polar orthorhombic HfO2 with Ti substituting for 9.38% of the cations, stress-free, one quasi-random Hf29Ti3O64 cell, single domain, axis 1 the long one and 3 along the polarization as counted from fluorite | HSE06 (remark: not checked against measurements) | piezoelectric constant e33: -1.80 C/m² | piezoelectric constant e31: -3.28 C/m² | piezoelectric constant e32: -1.96 C/m² | piezoelectric constant e15: -0.64 C/m² | piezoelectric constant e24: 0.49 C/m²
isolated Al⁰–Cu⁰ atom pair, lowest electronic state found, the interaction energy over the bare nuclei's repulsion | scalar-relativistic r2SCAN (remark: not checked against measurements) | screening function (0.5 Å apart): 0.0683 | screening function (0.6 Å apart): 0.0473 | screening function (0.7 Å apart): 0.0332 | screening function (0.8 Å apart): 0.0222 | screening function (0.9 Å apart): 0.0148 | screening function (1 Å apart): 0.00991
α-cristobalite SiO2(101) with 4.9 Si-CH3 per nm², etch step (*O)3Si(CH3) + H2O(g) → (*O)2Si(CH3)(OH) + *OH (H2O breaking the Si-O back bond), 1.63 nm² cell | rev-vdW-DF2//r2SCAN+rVV10 (remark: not checked against measurements) | adsorption energy before reaction (negative if bound): -0.33 eV | reaction energy (from the separated reactants to the product): 1.10 eV | reaction energy (from the separated reactants to the product, at the best site found): -0.02 eV
silicon, W_Si, neutral, 2 unpaired electrons, 1e20 defects/cm³ | PBEsol (partly with r2SCAN force constants) + T-matrix and Boltzmann transport (remark: the same calculation in r2SCAN missed its lab check; leaves out scattering by the defect's spin or reorientation; from a small supercell, whose images affect the defect strongly) | lattice thermal conductivity at 300 K (with only the defect's mass change): 52.0 W/(m K) | lattice thermal conductivity at 300 K (with only the defect's force-constant change): 80.9 W/(m K)
HfZrO4 (Pc), interstitial Na, an ordered alloy, in the lowest form on its migration path | PBEsol (remark: a rival form or path lies close; not checked against measurements) | lowest principal value of the elastic dipole (positive if it expands the crystal) (charge +1, Fermi level at the valence band top): 12.8 eV | middle principal value of the elastic dipole (positive if it expands the crystal) (charge +1, Fermi level at the valence band top): 13.1 eV | highest principal value of the elastic dipole (positive if it expands the crystal) (charge +1, Fermi level at the valence band top): 18.5 eV
a-InGaZnO4 obtained at a quenching rate of 270 K ps⁻¹, O atom (bonded to 2 In and 2 Zn; 3.59 Å from the defect) at an O vacancy holding one H (charge -1; as H on metal; the missing O was bonded to 1 In, 1 Ga and 1 Zn; nearest metals Zn at 1.6 Å, In at 2.0 Å, Ga at 2.5 Å, Zn at 3.1 Å and Zn at 3.5 Å) | LAK on r2SCAN geometries (remark: such values missed their lab check; a learned potential made the glass; it may ionize in a larger cell; metals trap two of the electrons, and in HSE06 such forms are almost never as stable as charge +1; includes a lasting rearrangement of the glass) | quadrupole coupling C_Q of ¹⁷O: 1.30 MHz
monoclinic P21/c HfO2 with 3.12% cation-site Sr doping and 1.56% of O sites vacant for charge compensation, clamped to the polar phase's (001) plane at 0% biaxial strain, in its own lowest orientation, one quasi-random Hf31SrO63 cell | PBEsol (remark: not checked against measurements) | shortest edge of the pseudocubic cell: 5.023 Å | middle edge of the pseudocubic cell: 5.240 Å | longest edge of the pseudocubic cell: 5.274 Å
elementary step SiHBr* → SiH* + Br* on the Si-terminated (210) surface of TiSi (cell with b < c < a) | r2SCAN+rVV10//rev-vdW-DF2 (remark: the same calculation in rev-vdW-DF2 missed its lab check) | activation barrier from the adsorbed reactant: 0.23 eV
the gas-phase dissociative ionization e⁻ + Hdmpd → CH3C(CH)CH3 + CH3CCH2⁺ + 2 e⁻, parent molecule: 2,4-dimethyl-1,3-pentadiene | CCSD(T)//ωB97X-D3(BJ) | thermochemical threshold energy at 0 K: 12.30 eV
V_O in a-Ga-Zn-O (Ga:Zn = 1:1), 162-atom sample no. 1 | DD-PBE0 + transition-state theory with r2SCAN prefactors (remark: a learned potential made the glass; not checked against measurements) | log10 of the defect's diffusivity in cm²/s (charge +2, at 100 °C): -27.1 | log10 of the defect's diffusivity in cm²/s (charge +2, at 200 °C): -21.8 | log10 of the defect's diffusivity in cm²/s (charge +2, at 300 °C): -18.3 | log10 of the defect's diffusivity in cm²/s (charge +2, at 400 °C): -15.7
Na adatom on free-standing O-doped 1H-MoSe2 monolayer (one upper-face Se replaced by O), at the transition state for passing through | r2SCAN+rVV10 | shortest Na-Mo distance: 2.51 Å | deformation energy of the sheet: 5.42 eV
Y substituting for Hf at the 180° domain wall on (010) in ferroelectric orthorhombic (Pca2_1) HfO2, with the tetragonal pattern reversed and the polar layers in register, which is locally Pbca, charge -1, defect at (0, 0, 0) of the non-polar parent's cell, one defect per 53 Å² of wall, wall moving with oxygen staying in its cation tetrahedron | PBEsol on r2SCAN+rVV10 geometries (remark: not checked against measurements) | barrier for the same area of wall without the defect: 1.937 eV
reaction RhCp(CO)2* → Rh(CO)2* + (Cp)* on Rh(111) precovered with 1.3 (Cp) per nm², 1.57 nm² cell | optB88-vdW//rev-vdW-DF2 (remark: the same calculation in rev-vdW-DF2 missed its lab check on clean surfaces' barriers; DFT didn't follow the whole path; the clean surface's value is doubtful) | energy of the transition state less that on the clean surface, both relative to the gas: -0.02 eV
one chromium atom on an unsupported 1T-phase PtSe2 monolayer with one selenium vacancy on the upper side | r2SCAN+rVV10 (remark: this method missed its lab check; a lower state that displaces an atom of the sheet isn't counted) | binding energy (at its deepest site, against the free atom, positive if bound): 3.59 eV | energy relative to bulk Cr (at its deepest site): 0.15 eV | energy relative to an adatom on the pristine sheet (at its deepest site): -1.91 eV
CH3CH2C(O)CHCHCHCH* on Mo(110) | optB88-vdW//rev-vdW-DF2 (remark: the same calculation in rev-vdW-DF2 missed its lab check) | formation energy (against CH4(g), H2O(g) and H2(g)): 3.89 eV
one H atom captured in an O vacancy in a-InGaZnO_x (In:Ga:Zn = 1:3:2), mean over 3 sites with 2 In + 1 Ga + 1 Zn around the site, Fermi level at the conduction band minimum, against ½O2 and ½H2 | HSE06 (remark: a learned potential made the glass; not checked against measurements) | formation energy (charge +1): 3.54 eV
aqueous [Fe(OH)2(H2O)4]⁺ ion, octahedral, sextet | B3LYP-D4/C-PCM with 12 explicit outer waters | mean bond length from Fe to hydroxide: 1.922 Å | mean bond length from Fe to water: 2.136 Å | mean number of hydrogen bonds donated to the outer waters: 9 | mean number of hydrogen bonds accepted from the outer waters: 5.7
PSG with a 1:8 P:Si atomic ratio (modeled as Si32P4O74), reaction Si-O + HBr → Si-Br + H-O of one molecule with one Si-O bond, lowest found in a search over such bonds | PBE0-D3(BJ) on r2SCAN+rVV10 geometries (remark: the same calculation in r2SCAN+rVV10 missed its lab check on reaction energies; the glass is a bond-switching model) | reaction energy (from the free gas and the empty glass, negative if favourable): -0.22 eV
otherwise hydrogen-terminated Si(001) 2x1 surface, reaction SiH3CH3(g) → SiH3* + CH3* (dissociative adsorption; SiH3 goes to the Ge atom and CH3 to the Si atom) at the two atoms of one dimer (bare Si and bare Ge), 2.36 nm² cell | r2SCAN+rVV10 (remark: not checked against measurements) | adsorption energy before reaction (negative if bound): -0.54 eV | reaction energy (from the separated reactants to the product): -2.18 eV
Sr-site-substituted SrTiO3 in the perovskite structure (3 Ba per 4 f.u.), lowest arrangement found, stress-free, space group Pm, pseudocubic axes a ≤ b ≤ c | r2SCAN+rVV10 (remark: not checked against measurements; a lower form of the perovskite cell exists) | lattice constant a: 3.972 Å | lattice constant b: 3.981 Å | lattice constant c: 3.981 Å | volume per formula unit: 62.95 Å³ | mean bond angle at the anions that join octahedra: 173.0 degrees | largest deviation of a cell angle from 90°: 0.1 degrees
rutile TiO2, (100) film at -2% biaxial strain, space group Pnnm | LDA (remark: not checked against measurements) | strain energy relative to the stress-free cell: 23.8 meV per formula unit | mean in-plane stress (positive if tensile): -6.4 GPa
amorphous HfO2 with 6.7 OH per 100 Å² of surface, reaction O-H* + HfCp(NMe2)3 → O-Hf(C5H5)(NMe2)2* + HNMe2 (HfCp(NMe2)3 = (cyclopentadienyl)tris(dimethylamido)hafnium) at a full inhibitor layer of acetylacetone (enol) (bound by Hacac + OH* → C5H7O2* + H2O; 3.3 per nm²), 1.19 nm² cell, gas at 10 Pa | transition-state theory on optB88-vdW//r2SCAN+rVV10 (remark: not checked against measurements; a higher saddle may lie on the way; a surface atom is drawn up, over an unknown barrier; an unconfirmed saddle; one patch of a glass that a learned potential made; with estimated vibrations) | Arrhenius activation energy of the reaction from the adsorbed state (250 °C): 2.09 eV | log10 of the rate constant of the reaction from the adsorbed state in s⁻¹ (250 °C): -12.0 | log10 of the reverse rate constant in s⁻¹ (250 °C): 5.5 | log10 of the reaction probability per collision (250 °C): -22.6
isolated H⁰–Pd⁰ atom pair, lowest electronic state found, relative to the separate atoms | scalar-relativistic LDA (remark: not checked against measurements) | interaction energy (1.2 Å apart): -1.625 eV | interaction energy (1.3 Å apart): -2.517 eV
gaseous ZrOF2, name: difluorooxozirconium | binary-encounter-Bethe (BEB) theory on Hartree-Fock orbitals with an ωB97M-V threshold (remark: not checked against measurements; Hartree-Fock's electronic state may differ from DFT's) | total electron-impact ionization cross section at 100 eV: 7.29 Å² | total electron-impact ionization cross section at 200 eV: 6.50 Å² | total electron-impact ionization cross section at 500 eV: 4.21 Å² | total electron-impact ionization cross section at 1000 eV: 2.65 Å²